Crystal; Case; Theory; Remark; Result
isolated system of one neutral yttrium atom and one neutral bismuth atom; lowest electronic state found, spin-unrestricted; scalar-relativistic r²SCAN; -; "excess of α over β electrons at an interatomic distance of 1.4 Å 2; excess of α over β electrons at an interatomic distance of 1.5 Å 2; excess of α over β electrons at an interatomic distance of 1.6 Å 2; excess of α over β electrons at an interatomic distance of 2.2 Å 0.00; excess of α over β electrons at an interatomic distance of 2.4 Å 0.00; excess of α over β electrons at an interatomic distance of 2.6 Å 0.00"
isolated system of one neutral xenon atom and one neutral barium atom; lowest electronic state found, spin-unrestricted; scalar-relativistic r²SCAN; -; "excess of α over β electrons at an interatomic distance of 0.35 Å 2; excess of α over β electrons at an interatomic distance of 0.4 Å 0.00; excess of α over β electrons at an interatomic distance of 0.45 Å 0.00; excess of α over β electrons at an interatomic distance of 0.5 Å 2; excess of α over β electrons at an interatomic distance of 0.6 Å 2; excess of α over β electrons at an interatomic distance of 0.7 Å 2"
an isolated pair of neutral P and Cs atoms; lowest electronic state found, spin-unrestricted; scalar-relativistic r²SCAN; -; "excess of α over β electrons at an interatomic distance of 0.25 Å 4; excess of α over β electrons at an interatomic distance of 0.3 Å 4; excess of α over β electrons at an interatomic distance of 0.35 Å 2; excess of α over β electrons at an interatomic distance of 0.4 Å 2; excess of α over β electrons at an interatomic distance of 0.45 Å 2; excess of α over β electrons at an interatomic distance of 0.5 Å 2"
an isolated pair of neutral O and Mn atoms; lowest electronic state found, spin-unrestricted; scalar-relativistic r²SCAN; -; "excess of α over β electrons at an interatomic distance of 0.4 Å 3; excess of α over β electrons at an interatomic distance of 0.45 Å 1; excess of α over β electrons at an interatomic distance of 0.5 Å 1; excess of α over β electrons at an interatomic distance of 0.6 Å 1; excess of α over β electrons at an interatomic distance of 0.7 Å 1; excess of α over β electrons at an interatomic distance of 0.8 Å 1"
isolated system of one neutral magnesium atom and one neutral zinc atom; lowest electronic state found, spin-unrestricted; scalar-relativistic r²SCAN; -; "excess of α over β electrons at an interatomic distance of 0.5 Å 2; excess of α over β electrons at an interatomic distance of 0.6 Å 2; excess of α over β electrons at an interatomic distance of 0.7 Å 4; excess of α over β electrons at an interatomic distance of 0.9 Å 2; excess of α over β electrons at an interatomic distance of 1 Å 2; excess of α over β electrons at an interatomic distance of 1.1 Å 2"
an isolated pair of neutral Ne and Hf atoms; lowest electronic state found, spin-unrestricted; scalar-relativistic MP2; unlike r2SCAN's; "excess of α over β electrons at an interatomic distance of 1.5 Å 2; excess of α over β electrons at an interatomic distance of 1.6 Å 2"
isolated system of one neutral krypton atom and one neutral molybdenum atom; lowest electronic state found, spin-unrestricted; scalar-relativistic r²SCAN; -; excess of α over β electrons at an interatomic distance of 3.5 Å 6
isolated system of one neutral scandium atom and one neutral rubidium atom; lowest electronic state found, spin-unrestricted; scalar-relativistic r²SCAN; -; "excess of α over β electrons at an interatomic distance of 0.25 Å 2; excess of α over β electrons at an interatomic distance of 0.3 Å 2; excess of α over β electrons at an interatomic distance of 0.35 Å 2; excess of α over β electrons at an interatomic distance of 0.4 Å 0.00; excess of α over β electrons at an interatomic distance of 0.45 Å 0.00; excess of α over β electrons at an interatomic distance of 0.5 Å 0.00"
isolated system of one neutral germanium atom and one neutral osmium atom; lowest electronic state found, spin-unrestricted; scalar-relativistic r²SCAN; -; "excess of α over β electrons at an interatomic distance of 1.5 Å 2; excess of α over β electrons at an interatomic distance of 1.6 Å 2; excess of α over β electrons at an interatomic distance of 1.8 Å 2; excess of α over β electrons at an interatomic distance of 2 Å 2"
isolated system of one neutral chromium atom and one neutral iridium atom; lowest electronic state found, spin-unrestricted; scalar-relativistic CCSD(T); unlike r2SCAN's; excess of α over β electrons at an interatomic distance of 0.5 Å 1
isolated system of one neutral carbon atom and one neutral phosphorus atom; lowest electronic state found, spin-unrestricted; scalar-relativistic r²SCAN; -; "excess of α over β electrons at an interatomic distance of 0.07 Å 3; excess of α over β electrons at an interatomic distance of 0.1 Å 3; excess of α over β electrons at an interatomic distance of 0.125 Å 1; excess of α over β electrons at an interatomic distance of 0.15 Å 1; excess of α over β electrons at an interatomic distance of 0.2 Å 1; excess of α over β electrons at an interatomic distance of 0.25 Å 1"
isolated system of one neutral zirconium atom and one neutral cesium atom; lowest electronic state found, spin-unrestricted; scalar-relativistic r²SCAN; -; "excess of α over β electrons at an interatomic distance of 1.4 Å 5; excess of α over β electrons at an interatomic distance of 1.5 Å 5; excess of α over β electrons at an interatomic distance of 1.6 Å 5; excess of α over β electrons at an interatomic distance of 1.8 Å 3; excess of α over β electrons at an interatomic distance of 2 Å 3; excess of α over β electrons at an interatomic distance of 2.2 Å 3"
isolated system of one neutral sulfur atom and one neutral nickel atom; lowest electronic state found, spin-unrestricted; scalar-relativistic r²SCAN; -; "excess of α over β electrons at an interatomic distance of 0.25 Å 0.00; excess of α over β electrons at an interatomic distance of 0.3 Å 4; excess of α over β electrons at an interatomic distance of 0.35 Å 0.00; excess of α over β electrons at an interatomic distance of 0.4 Å 0.00; excess of α over β electrons at an interatomic distance of 0.45 Å 0.00; excess of α over β electrons at an interatomic distance of 0.5 Å 0.00"
isolated system of one neutral fluorine atom and one neutral cadmium atom; lowest electronic state found, spin-unrestricted; scalar-relativistic PBE0; unlike r2SCAN's; "excess of α over β electrons at an interatomic distance of 0.25 Å 1; excess of α over β electrons at an interatomic distance of 0.3 Å 1"
an isolated pair of neutral Ne and Ti atoms; lowest electronic state found, spin-unrestricted; scalar-relativistic r²SCAN; -; "excess of α over β electrons at an interatomic distance of 0.5 Å 2; excess of α over β electrons at an interatomic distance of 0.6 Å 2; excess of α over β electrons at an interatomic distance of 0.7 Å 2; excess of α over β electrons at an interatomic distance of 0.8 Å 2; excess of α over β electrons at an interatomic distance of 0.9 Å 2; excess of α over β electrons at an interatomic distance of 1 Å 2"
isolated system of one neutral phosphorus atom and one neutral molybdenum atom; lowest electronic state found, spin-unrestricted; scalar-relativistic r²SCAN; -; excess of α over β electrons at an interatomic distance of 1.8 Å 3
isolated system of one neutral carbon atom and one neutral zinc atom; lowest electronic state found, spin-unrestricted; scalar-relativistic r²SCAN; spin-contaminated, so the true ground state's may differ; excess of α over β electrons at an interatomic distance of 1.8 Å 2
an isolated pair of neutral Ta and Tl atoms; lowest electronic state found, spin-unrestricted; scalar-relativistic CCSD(T); unlike r2SCAN's; "excess of α over β electrons at an interatomic distance of 1.8 Å 0.00; excess of α over β electrons at an interatomic distance of 2 Å 0.00; excess of α over β electrons at an interatomic distance of 2.2 Å 0.00; excess of α over β electrons at an interatomic distance of 2.4 Å 4"
isolated system of one neutral chromium atom and one neutral hafnium atom; lowest electronic state found, spin-unrestricted; scalar-relativistic r²SCAN; spin-contaminated, so the true ground state's may differ; "excess of α over β electrons at an interatomic distance of 1.8 Å 2; excess of α over β electrons at an interatomic distance of 2 Å 4"
an isolated pair of neutral In and Au atoms; lowest electronic state found, spin-unrestricted; scalar-relativistic PBE0; unlike r2SCAN's; excess of α over β electrons at an interatomic distance of 0.6 Å 2
isolated system of one neutral gallium atom and one neutral hafnium atom; lowest electronic state found, spin-unrestricted; scalar-relativistic ωB97M-V; unlike r2SCAN's; excess of α over β electrons at an interatomic distance of 2.2 Å 3
isolated system of one neutral sulfur atom and one neutral iron atom; lowest electronic state found, spin-unrestricted; scalar-relativistic r²SCAN; -; "excess of α over β electrons at an interatomic distance of 0.5 Å 0.00; excess of α over β electrons at an interatomic distance of 0.6 Å 0.00; excess of α over β electrons at an interatomic distance of 0.7 Å 2; excess of α over β electrons at an interatomic distance of 0.8 Å 2; excess of α over β electrons at an interatomic distance of 0.9 Å 2; excess of α over β electrons at an interatomic distance of 1 Å 2"
isolated system of one neutral gallium atom and one neutral lutetium atom; lowest electronic state found, spin-unrestricted; scalar-relativistic r²SCAN; spin-contaminated, so the true ground state's may differ; "excess of α over β electrons at an interatomic distance of 0.35 Å 2; excess of α over β electrons at an interatomic distance of 2 Å 2; excess of α over β electrons at an interatomic distance of 2.2 Å 2"
isolated system of one neutral iron atom and one neutral technetium atom; lowest electronic state found, spin-unrestricted; scalar-relativistic PBE0; unlike r2SCAN's; "excess of α over β electrons at an interatomic distance of 1.3 Å 1; excess of α over β electrons at an interatomic distance of 1.6 Å 1"
isolated system of one neutral boron atom and one neutral cadmium atom; lowest electronic state found, spin-unrestricted; scalar-relativistic LDA; unlike r2SCAN's; "excess of α over β electrons at an interatomic distance of 0.35 Å 1; excess of α over β electrons at an interatomic distance of 0.5 Å 1; excess of α over β electrons at an interatomic distance of 0.9 Å 1; excess of α over β electrons at an interatomic distance of 1 Å 1; excess of α over β electrons at an interatomic distance of 1.1 Å 1; excess of α over β electrons at an interatomic distance of 1.4 Å 1"
single gas-phase pair of neutral Hf atoms; lowest electronic state found, spin-unrestricted; scalar-relativistic Hartree-Fock; unlike r2SCAN's; "excess of α over β electrons at an interatomic distance of 0.45 Å 2; excess of α over β electrons at an interatomic distance of 0.8 Å 0.00; excess of α over β electrons at an interatomic distance of 1.4 Å 2; excess of α over β electrons at an interatomic distance of 1.5 Å 2; excess of α over β electrons at an interatomic distance of 1.6 Å 2"
an isolated pair of neutral N and Hf atoms; lowest electronic state found, spin-unrestricted; scalar-relativistic r²SCAN; spin-contaminated, so the true ground state's may differ; excess of α over β electrons at an interatomic distance of 0.9 Å 1
an isolated pair of neutral Se and Cd atoms; lowest electronic state found, spin-unrestricted; scalar-relativistic ωB97M-V; unlike r2SCAN's; excess of α over β electrons at an interatomic distance of 0.4 Å 2
isolated system of one neutral potassium atom and one neutral arsenic atom; lowest electronic state found, spin-unrestricted; scalar-relativistic r²SCAN; -; "excess of α over β electrons at an interatomic distance of 0.5 Å 4; excess of α over β electrons at an interatomic distance of 0.6 Å 4; excess of α over β electrons at an interatomic distance of 0.7 Å 4; excess of α over β electrons at an interatomic distance of 0.8 Å 2; excess of α over β electrons at an interatomic distance of 0.9 Å 0.00; excess of α over β electrons at an interatomic distance of 1 Å 0.00"
isolated system of one neutral chlorine atom and one neutral tantalum atom; lowest electronic state found, spin-unrestricted; scalar-relativistic LDA; unlike r2SCAN's; "excess of α over β electrons at an interatomic distance of 0.7 Å 0.00; excess of α over β electrons at an interatomic distance of 1.2 Å 2; excess of α over β electrons at an interatomic distance of 1.3 Å 2; excess of α over β electrons at an interatomic distance of 1.4 Å 2; excess of α over β electrons at an interatomic distance of 1.5 Å 2; excess of α over β electrons at an interatomic distance of 1.6 Å 2"
isolated system of one neutral nitrogen atom and one neutral zirconium atom; lowest electronic state found, spin-unrestricted; scalar-relativistic CCSD(T); "less sure, as one determinant describes the pair poorly; unlike r2SCAN's"; excess of α over β electrons at an interatomic distance of 0.8 Å 1
an isolated pair of neutral O and P atoms; lowest electronic state found, spin-unrestricted; scalar-relativistic LDA; unlike r2SCAN's; excess of α over β electrons at an interatomic distance of 0.125 Å 1